Calculated properties

optB88-vdW predicts that chalcopyrite-type LiPN<sub>2</sub> (-1.5% biaxial strain in the (001) plane) has a directional harmonic mean hole mass ⟨1/m<sub>h</sub>*⟩⁻¹ of 1.396 m_0, a strain energy E<sub>s</sub> of 2.243 meV/atom and a mean in-plane normal stress in the tension-positive convention of -2.450 GPa.